First-principles data

| formula | symmetry | case | functional | remark | surface energy [J/m²] |
|---|---|---|---|---|---|
| Cs2TeCl4Br2 | I4/mmm, tetragonal | (1 0 0) facet, 15.1 Å thick | HSEsol | doubtful: it includes the strain energy of another functional's geometry | 0.08 |
| ZrAuIn | P63/mmc | (11-20) surface, 4.8 Å film | SevenNet-0 (machine-learned potential) | - | 0.85 |
| Sr2Ag2ZrS5 | C2/m, monoclinic | (0 1 0) facet, 7.7 Å thick | optB88-vdW | - | 0.73 |
| CsCuF3 | I4/mcm, tetragonal | (1 0 0) facet, 12.9 Å thick | HSE06 | doubtful: it includes the strain energy of another functional's geometry | 0.22 |
| La6PSb5 | C2/m | (010) surface, 20.3 Å film | r2SCAN | - | 0.98 |
| RuRh3 | I4/mmm, tetragonal | (1 0 0) facet, 3.8 Å thick | r2SCAN | - | 2.74 |
| Sc6CN2 | C2/m | (100) surface, 13.7 Å film | r2SCAN | - | 1.28 |
| PrCd2 | P6/mmm | (10-10) surface, 8.8 Å film | r2SCAN | - | 1.20 |